{"compound": "YSc2AlC (101) surface", "space_group": "P4/mmm", "system": "terminated by a half-occupied layer of YSc over ScAlC", "method": "r²SCAN", "work function [eV]": 2.21}
{"compound": "Fe2Al3Si3", "space_group": "P21/c", "system": "dilute C_Si", "method": "r²SCAN", "remark": "with a chemical potential of 0.0 eV for the replaced atom", "solution energy relative to the elemental solute [eV]": 2.49}